Calculated properties

r²SCAN predicts that La3FeGa3Ge2 in P-62m has an orbital-resolved DOS at EF for Ge 4p (eV⁻¹ per Ge atom) of 0.093.

HSE predicts that Li3SbO3 in I-43m has a calculated smallest valence-to-conduction band separation at the same k-point of 4.09 eV, a bandgap calculated with spin–orbit coupling (SOC) of 3.82 eV and a calculated SOC-corrected minimum direct gap of 3.95 eV.

r²SCAN predicts that Hf3RuIr2 in Cmmm has a Hf 5d orbital occupancy per atom of 2.9, a hafnium 5d band centre (filled states only, Fermi level at zero) of -3.67 eV, a Ru 4d orbital occupancy per atom of 7.4, a ruthenium 4d band centre (filled states only, Fermi level at zero) of -3.08 eV, an Ir 5d orbital occupancy per atom of 7.9 and an iridium 5d band centre (filled states only, Fermi level at zero) of -3.80 eV.

r²SCAN predicts that Hf2ZrNiPd3As4 in Pm has an electric field gradient Vzz at Zr of -3.65 ×10²¹ V/m², an EFG asymmetry (Zr) of 0.22, a magnitude of e²qQ/h at the Zr site of 15.5 MHz, a highest-frequency Zr NQR line of 4.61 MHz, an electric field gradient Vzz at Ni of -1.07 ×10²¹ V/m² and an EFG asymmetry (Ni) of 0.72.

r²SCAN predicts that Na4InNp3S8 in R-3m has a cell volume per atom of 23.4 A^3/atom.

r²SCAN predicts that Sr2Au6Al3 in R-3c has an average Bader volume per Sr atom of 18.1 Å³, an average Bader volume per Au atom of 27.3 Å³ and an average Bader volume per Al atom of 8.8 Å³.

GW (G0W0@r2SCAN) gives Zn4SeS3 in R3m a calculated smallest valence-to-conduction band separation at the same k-point of 3.10 eV, a quasiparticle renormalization factor Z at the VBM of 0.79, a quasiparticle weight at the conduction band minimum of 0.81, a bandgap calculated with spin–orbit coupling (SOC) of 2.99 eV and a calculated SOC-corrected minimum direct gap of 2.99 eV.

HSE gives Cs2U2NpSe6 in C2/m a calculated smallest valence-to-conduction band separation at the same k-point of 0.51 eV.